| Formula | Space group | Method | Result |
|---|---|---|---|
| Nb4Rh17Te4 | Cm | r²SCAN | calculated density 10.20 g/cm³; decomposition energy (negative if stable) 17 meV/atom; cohesive energy per atom 5.61 eV/atom; DOS at EF 0.57 per eV per atom |
| LiClF₄ | I4̄ | r²SCAN | calculated density 2.27 g/cm³; decomposition energy (negative if stable) 51 meV/atom; cohesive energy per atom 2.49 eV/atom |
| europium gallium oxide Eu₃GaO | Cmcm | r²SCAN | calculated density 7.39 g/cm³; cohesive energy per atom 3.85 eV/atom; DOS at EF 1.152 per eV per atom |
| manganese cobalt iridium boride Mn₂Co₁₂Ir₁₂B | P3 | r²SCAN | calculated density 15.16 g/cm³; decomposition energy (negative if stable) 101 meV/atom; cohesive energy per atom 5.74 eV/atom; DOS at EF 0.78 per eV per atom |
| Ga₂Co₃Be₁₀Cu₅O₁₀ | P3m1 | r²SCAN | calculated density 5.59 g/cm³; decomposition energy (negative if stable) 121 meV/atom; cohesive energy per atom 5.42 eV/atom; DOS at EF 0.22 per eV per atom |
| platinum aluminum fluoride PtAl₇F₂₄ | C2/m | r²SCAN | calculated density 3.68 g/cm³; decomposition energy (negative if stable) 60 meV/atom; cohesive energy per atom 5.12 eV/atom |
| zinc nickel oxide Zn₂NiO₄ | P4₁22 | r²SCAN | calculated density 6.01 g/cm³; decomposition energy (negative if stable) -5 meV/atom; cohesive energy per atom 4.06 eV/atom |
| WNa₅SbSe₈ | Fdd2 | r²SCAN+rVV10 | calculated density 4.22 g/cm³; decomposition energy (negative if stable) 42 meV/atom; cohesive energy per atom 3.38 eV/atom |